Simulation summary

Formula, Space group, Case, Theory, HSE06 electron DOS mass [m_0], "m*_DOS,h (HSE06) [m_0]"
HgZnBe2Te4, Pmm2, carriers: both, "HSE06 with spin-orbit coupling where it matters, at 300 K", 0.23, 0.31